Computed values

- Li₂PbGeS₄ in I-42m: DFT-LDA volume 19.6 Å³ per atom
- LaIrCu in P-6m2: DFT (PBEsol) volume 20.4 Å³ per atom
- CsHO in Cmc2₁: PET-MAD-S 1.6 (machine-learned potential) volume 18.3 Å³ per atom
- Hf₃Mn₂In in Cmmm: r2SCAN meta-GGA (remark: doubtful: a missing or small moment may come from starting with too little spin, or none) volume 17.6 Å³ per atom